DFT results

According to r2SCAN, titanium at the coincidence-site-lattice interface between copper (111) and tantalum-terminated rock-salt TaN(111) (areal solute density 1/0.72 nm⁻², commensurate 13:9 surface cells, θ = 13.9°, ε(TaN) = -2.3%, -2.3%) (remark: not checked against measurements; an idealized interface, with no sites tried inside the TaN; the partner has distorted; the conductor would break within itself first) has a free-surface segregation energy from a substitutional site in bulk Cu (negative if bound) (solute on the TaN fracture surface) of -0.42 eV.

At the r2SCAN level, Li in the symmetric tilt Σ3(111)/[1-10] GB of fcc Cu (areal solute density 1/0.66 nm⁻²) (remark: not checked against measurements) shows a free-surface segregation energy from a substitutional site in bulk Cu (negative if bound) (solute left where the cleavage finds it) of -0.38 eV.